{"formula": "In–As bond oxidation in InCl2(H2O)-AsH2 (InAs cluster model) by aqueous Br2", "case": "3 further explicit waters, etchant at 1 mol/L, one-step oxidation", "xc": "r²SCAN-D4/SMD//B3LYP-D4", "remark": "this method missed its lab check; the change with temperature is unreliable; rough, as its top isn't a saddle; the metal has fewer neighbors than in many solids, so may react far more easily than its film; the metal may hold too few waters; ωB97M-V's barriers on metals are below measured ones", "decadic logarithm of the Eyring–Polanyi rate per bond in s⁻¹ at 80 °C with etchant at 1 mol dm⁻³": 9.4}
{"formula": "free-standing (010) slab of monoclinic (P21/c) ZrO2 with 6 cation layers", "case": "with 2 × (O replaced by 2 F) on each face per 27 Å² cell", "xc": "one-shot HSE06 on r²SCAN+rVV10 orbitals and geometries", "remark": "not checked against measurements", "γ_surf (mean of both faces, relative to the crystal and free HF and H2O at 0 K) [J/m²]": -1.1, "energy with respect to the bulk monoclinic (P21/c) phase and isolated HF and H2O molecules at 0 K [meV per cation]": -303.2, "energy of the exchange reaction between the bare film and HF, evolving H2O, per O replaced by 2 F (negative if exothermic) [eV]": -1.993, "Δ(E_vac − E_VBM) relative to the bare film (bulk VBM, mean of the two faces) [eV]": 0.96}
{"formula": "diamond cubic Si", "sg": "Fd-3m", "case": "C on Si's site next to interstitial C, in its lowest form at each charge", "xc": "r2SCAN", "relaxation volume for q = -1, E_F at the VBM [Å³]": -9.1, "relaxation volume of the defect with charge -1, electron chemical potential at the CBM [Å³]": -6.2, "lowest (most negative or least positive) strain derivative of the formation energy among defect orientations, (001) biaxial tension, charge state -1, Fermi level at the valence band maximum [meV/%]": -35, "max. slope of formation energy vs. (001) biaxial tensile strain across orientational variants of the defect, q = -1, E_F = VBM [meV/%]": 278, "minimum ∂E_form/∂ε over orientations, uniaxial tension along [110] with lateral relaxation, charge state -1, Fermi level at E_v [meV/%]": -16, "strain coefficient of the formation energy (tension positive) for uniaxial loading along [110] with free lateral relaxation, most positive over orientations, charge -1, Fermi level at E_V [meV/%]": 131}
{"formula": "gas-phase reaction TaCl4 → TaCl3 + Cl", "xc": "a collision-limit estimate on PBE0-D3(BJ) with Lindemann falloff", "remark": "not checked against measurements; a ground state's spin is unsure", "log₁₀ k_ub (s⁻¹), upper bound at T = 300 °C and p(N2) = 100 Pa": -23.0}
{"formula": "gas-phase reaction AlH(CH3)Br → Al(CH3) + HBr", "xc": "CCSD(T)//PBE0-D3(BJ)", "remark": "the same calculation in ωB97M-V missed its lab check", "ΔH_298K of reaction [kJ mol⁻¹]": 268.3}
{"formula": "model SiOCH: methylated a-SiO2, 2.8 Si-CH3 nm⁻², 1.4 OH nm⁻²", "case": "reaction O-H* + MoCl5 → O-MoCl4* + HCl at a full inhibitor layer of (dimethylamino)trimethylsilane (bound by SiMe3(NMe2) + H* → SiC3H9* + C2H7N; 0.7 per nm²), 1.45 nm² cell, gas at 10 Pa", "xc": "transition-state theory on HSE06-D3(BJ)//r²SCAN+rVV10", "remark": "not checked against measurements; one patch of a glass that a learned potential made; the slab may have a lower form; with estimated vibrations", "base-10 logarithm of the unimolecular rate constant from the adsorbed state in s⁻¹ at 400 °C": -4.9}
{"formula": "the gas-phase dissociative ionization e⁻ + SiH3(OPh) → SiH3⁺ + OPh + 2 e⁻", "xc": "PBE0-D3(BJ)//ωB97X-D3(BJ)", "remark": "not checked against measurements", "thermochemical threshold E_th(0 K) [eV]": 11.93}
{"formula": "non-crystalline In–Ga–Zn oxide with [In]:[Ga]:[Zn] = 4:2:3", "case": "Zn atom (neighbours O at 1.95, 1.96, 1.97 and 2.07 Å; nearest metal Zn at 2.93 Å; 2.36 Å from the defect) at an O vacancy (charge +2; the missing O was bonded to 2 In and 2 Zn; nearest metals In at 2.2 Å, Zn at 2.3 Å, Zn at 2.4 Å, In at 2.5 Å and In at 3.4 Å)", "xc": "HSE06 on r²SCAN geometries", "remark": "such values missed their lab check; a learned potential made the glass", "⁶⁷Zn quadrupolar coupling constant C_Q [MHz]": 37.5, "electric-field-gradient (EFG) asymmetry η": 0.10}
{"formula": "cobalt solute at the Σ5 (210)[001] coincidence-site-lattice symmetric tilt boundary in bcc niobium", "case": "most stable interstitial site, one solute atom per 0.98 nm²", "xc": "r2SCAN", "remark": "this method missed its lab check; the two sides sheared, so it depends on the coverage", "E_seg vs. substitutional solute in bulk Nb (E_seg < 0: segregation favored) [eV]": -0.62}
{"formula": "a 6-atom In cluster on Ta(110)", "case": "lowest flat-lying form", "xc": "r²SCAN+rVV10", "shortest intracluster In–In distance [Å]": 2.96, "d_min to surface Ta [Å]": 2.91, "overall charge state of the cluster from Bader charge analysis [e]": -1.06, "m_s of the cluster (Hirshfeld, net) [μ_B]": 0.0, "cluster–support adhesion energy, E_adh (gas-phase cluster fixed in the adsorbed geometry as reference, positive for binding) [eV]": 12.02}
{"formula": "TiO2(101) (anatase, clean surface)", "case": "etch step PF3(g) → F (on 1 Ti) + PF2 (on 1 O and 1 Ti) (PF3 breaking its P-F bond), 1.16 nm² cell", "xc": "r²SCAN+rVV10", "outward dipole moment of the cell with the products adsorbed, relative to the unreacted surface [e Å]": -0.23}
{"formula": "dissociation of adsorbed CH2OH into HCHO* and H* on Si-terminated Mo5Si3(110)", "xc": "rev-vdW-DF2", "d_TS(O-H), breaking bond [Å]": 1.26, "abs(ν_imag) at the TS, rigid slab [cm⁻¹]": 1336, "net adsorbate charge at the transition state from Bader analysis [e]": -1.08, "zero-point energy correction to the forward activation energy [eV]": -0.16}
{"formula": "Co substituting for Si at the coincidence interface of B20 CoSi(001) with TiN(001)", "case": "one antisite atom per 0.77 nm², matched at 4:9 surface cells, rotated by 0°, TiN strained by -2.4% and -2.4%", "xc": "r2SCAN", "remark": "this method missed its lab check; an idealized interface, with no sites tried inside the TiN; the host has moments that may be an artifact; the interface was relaxed in a higher electronic state; may not be fully relaxed", "antisite-induced change in W_sep per atom, Rice–Wang thermodynamic model, antisite on the TiN fracture surface (negative if embrittling) [eV]": 4.17, "ΔW_sep/A, antisite atom on the TiN fracture surface [J/m²]": 0.87}
{"formula": "solid AlF3", "sg": "R-3c", "case": "etch reaction AlF3(s) + 2 Hhfac(g) → AlF(hfac)2(g) + 2 HF(g)", "xc": "rev-vdW-DF2//r²SCAN+rVV10", "remark": "only r2SCAN+rVV10 has a lab check's verdict", "overall reaction energy per atom removed [eV]": 2.00}
{"formula": "dissociation of adsorbed CH3C(C)CHC(C)CH3 into adsorbed CH3C(C)CHC(C)CH2 and H on O-precovered Ru(0001) (3.9 O atoms per nm²)", "case": "1.02 nm² cell", "xc": "optB88-vdW//rev-vdW-DF2", "remark": "the same calculation in rev-vdW-DF2 missed its lab check on clean surfaces' barriers; the layer rearranges into a higher form than its reference, and a lower one may exist", "activation energy from the adsorbed reactant [eV]": 1.14, "reverse activation energy relative to the separately adsorbed products [eV]": 0.52, "ΔE_a,app (covered − clean), with gas-phase reference states [eV]": 0.76}
{"formula": "gas-phase reaction cyclo[CH2CH2CH2CH2CH2] → cyclo[CH2CH2CH2CHCH] + H2", "xc": "rev-vdW-DF2//PBE0-D3(BJ)", "remark": "not checked against measurements", "ΔH_298K of reaction [kJ mol⁻¹]": 101.0}